Computed values

K2CaIBr3 in Cm, +1% uniaxial strain along [010]
functional: r2SCAN
distance from I to its farthest first-shell neighbor: 3.108 Å
average lateral strain: -0.304 %

AgZn2I5 in P1
functional: r2SCAN
distance from I to its farthest first-shell neighbor: 2.829 Å

CaClI in C2/m, pressurized to 1.5 GPa
functional: HSE06+D3
distance from I to its farthest first-shell neighbor: 3.110 Å
change in cell volume: -9.516 %